Computed values

With r2SCAN with semicore states, we obtain for an O atom (bonded to 3 Ga at 1.80 to 2.00 Å) in amorphous In-Ga oxide (In:Ga = 1:2) (defect-free, quenched sample 4) (remark: such values missed their lab check; a learned potential made the glass) a nuclear quadrupole coupling constant C_Q of ¹⁷O of 5.74 MHz.